First-principles data

La2NiZnO6 [R-3] | GGA-PBEsol | volume: 11 Å³/atom
Ge2N2O [Cmc21], Br substituting for O, 12.5% Br | HSE | computed widest gap near the Fermi level: 3.864 eV | computed gap between filled and empty levels: 0.000 eV